DFT results

We ran r2SCAN+U on CuFeAlO4 [P4122] and found that its B$_{0}$ is 183 GPa.